Task: estimate the HSE result for tetragonal Ba2CuO2F2 (I4/mmm, tetragonal).
Answer: N(E) within ~0.2 eV of EF 0.085 states/eV per atom

Task: estimate the GGA-PBEsol result for cubic ScPdCuSn (F-43m, cubic).
Answer: bulk modulus 128 GPa

Task: estimate the GGA-PBEsol result for trigonal Cs3F2Cl (P-3m1, trigonal).
Answer: elastic stiffness c33 31.11 GPa, elastic stiffness c44 13.63 GPa, Hill-averaged Poisson ratio 0.312, polycrystalline longitudinal sound velocity 2.789 km s⁻¹, vt (polycrystal) 1.458 km s⁻¹ and θD from the mean sound velocity 155.4 K

Q: What does r²SCAN give for orthorhombic HfSeH2 (Pmn21, orthorhombic) (uniaxially strained by -2% along [100])?
A: The atomic volume is 11.8 Å³/atom.

Q: What does rVV10 give for monoclinic H2HgF4 (C2/m, monoclinic) (P = 3 GPa)?
A: The lowest q = 0 optical phonon frequency ν_opt (minus sign if imaginary) is 91.07 cm-1.

Q: What does DFT-LDA give for trigonal HfV2S4Se2 (P-3m1, trigonal) (remark: doubtful)?
A: The atomic volume is 18.1 Å³/atom.

Q: What does GGA-PBEsol give for monoclinic Ba3Mg2As4 (C2/m, monoclinic)?
A: The lowest q = 0 optical phonon frequency ν_opt (minus sign if imaginary) is 53.80 cm-1.

Q: What does PBEsol+DMFT give for monoclinic CoFe4 (C2/m, monoclinic)?
A: The maximum dynamically screened moment of a d shell in the paramagnetic state is 0.790 μ_B, the instantaneous d-shell moment (maximum over sites) is 1.986 μ_B and the quasiparticle mass renormalisation is 1.965.

Q: What does r²SCAN+D3(BJ) give for trigonal CdGa2SiO6 (P-3m1, trigonal)?
A: The atomic volume is 11.1 Å³/atom.

Task: estimate the DFT-LDA result for monoclinic Cd3NCl2I (Pm, monoclinic) (remark: doubtful: it includes the strain energy of another functional's geometry).
Answer: formation energy per atom -0.56 eV/atom

Task: estimate the HSE06+D3(BJ) result for TiTe2 (P63mc) (+4.5% biaxial strain in the (0001) plane, other dimensions held) (remark: without LO-TO splitting).
Answer: ω_max(Γ) 285 cm-1

Q: What does mBJ give for orthorhombic BSeF (Amm2, orthorhombic) (remark: doubtful)?
A: The CBM effective mass is 0.81 m_e.